{"compound": "Al3 As2 In5 Sb6", "space_group": "No. 6", "method": "DFT (PBEsol)", "remark": "doubtful", "Debye temperature ΘD from the average sound velocity [K]": 225.3}
{"compound": "scandium aluminate", "space_group": "No. 161", "method": "DFT (PBEsol)", "Debye temperature ΘD from the average sound velocity [K]": 779.9}
{"compound": "Se1 Te1", "space_group": "No. 5", "method": "r²SCAN+D3(BJ)", "Debye temperature ΘD from the average sound velocity [K]": 160.2}
{"compound": "MgZn3O4", "space_group": "Pm-3m", "method": "DFT (r2SCAN)", "Debye temperature ΘD from the average sound velocity [K]": 593.4}
{"compound": "ordered Sc0.5Al0.5N", "space_group": "No. 123", "method": "DFT (LDA)", "Debye temperature ΘD from the average sound velocity [K]": 1018}
{"compound": "Al1 Cs1 S2", "space_group": "No. 15", "method": "SevenNet-l3i5 (machine-learned potential)", "Debye temperature ΘD from the average sound velocity [K]": 151.4}
{"compound": "ordered PdSe0.25S1.75", "space_group": "No. 146", "method": "PET-OMAD-S (machine-learned potential)", "Debye temperature ΘD from the average sound velocity [K]": 218.6}
{"compound": "beta-manganese pyrovanadate", "space_group": "No. 12", "method": "DFT (PBE)", "remark": "not the ground state", "Debye temperature ΘD from the average sound velocity [K]": 429.7}